* In2LaS6Y (Pmn21): r²SCAN+SOC (remark: doubtful: the cell and its end members may not have kept one structure) mixing energy relative to YInS3 and LaInS3 in the Pnma structure 2.036 meV per atom